Within r2SCAN ΔSCF on r2SCAN+rVV10 geometries, an F atom (in F4P; bonded to P; F-P 1.55 Å; one of 2 alike) of reacted PF5 (split into F4HOP (with OH from the slab, with no bond to the surface) and F (on Al)) on hydroxylated (0001) surface of α-Al<sub>2</sub>O<sub>3</sub> with a bridging OH density of 15.3 nm⁻² (surface coverage 0.73 nm⁻²) (remark: not checked against measurements; other products may be lower) is found to have a ΔBE(F 1s) relative to the site-averaged value for F bonded to P in gas-phase PF<sub>5</sub> of -2.14 eV, an initial-state part of the F 1s shift (relative to F bonded to P in gaseous PF5, the mean over its unlike such atoms) of -1.25 eV and a final-state (screening) part of the F 1s shift (relative to F bonded to P in gaseous PF5, the mean over its unlike such atoms) of -0.89 eV. An F atom (bonded to Si of the surface; accepting an H bond from O) of reacted XeF2 (split into FXe (on O) and F (on Si)) on amorphous SiO<sub>2</sub> with a surface OH density of 4.1 nm⁻² (surface coverage 0.69 nm⁻²) was studied in r2SCAN ΔSCF on r2SCAN+rVV10 geometries (remark: not checked against measurements; one small patch, and a learned potential made the glass; the surface is metastable, as it has a lower form; other products may be lower), where its F 1s CLS vs. Xe-bonded F in gas-phase XeF<sub>2</sub> equals 1.72 eV, its initial-state contribution to the fluorine 1s chemical shift from fluorine bonded to xenon in XeF<sub>2</sub> vapour equals 1.38 eV and its final-state term of ΔBE(F 1s) vs. gas-phase XeF<sub>2</sub> (reference F bonded to Xe) equals 0.34 eV. An F atom (in F5W; bonded to W; F-W 1.84 Å) of reacted WF6 (split into F5W (on Hf and O) and F (on Hf)) on clean monoclinic HfO<sub>2</sub>(-111) surface (surface coverage 0.76 nm⁻²) was studied in HSE06 ΔSCF on r2SCAN+rVV10 geometries (remark: not checked against measurements; other products may be lower), where its F 1s CLS vs. W-bonded F in gas-phase WF<sub>6</sub> equals -3.39 eV. An F atom (in CHF2; bonded to C; one of 2 alike) of reacted CF2 (turned into CHF2 (with H from the slab, on Si)) on Si(100)-(2×1), with one H on each dimer atom (coverage 0.85 per nm²) was studied in PBEsol ΔSCF on r2SCAN+rVV10 geometries (remark: not checked against measurements; other products may be lower), where its F 1s CLS vs. C-bonded F in gas-phase CF<sub>2</sub> equals -4.27 eV.